DFT results

PBEsol on rescaled r²SCAN geometries gives a free-standing 0.87 nm diameter [100] nanowire of Ag (Fm-3m) (14 atoms per repeat) (remark: this method missed its lab check on elements' work functions) a WF of 4.05 eV.
rev-vdW-DF2 gives CH3O-covered Co(0001) (supercell area of 0.85 nm²) a φ (coverage 1.2 nm⁻²) of 4.57 eV, an adsorbate Bader charge, averaged over the adlayer, at 1.2 adsorbates/nm² of -0.54 e, a φ (coverage 2.4 nm⁻²) of 4.06 eV, an adsorbate Bader charge, averaged over the adlayer, at 2.4 adsorbates/nm² of -0.56 e, a φ (coverage 3.5 nm⁻²) of 3.67 eV and an adsorbate Bader charge, averaged over the adlayer, at 3.5 adsorbates/nm² of -0.57 e.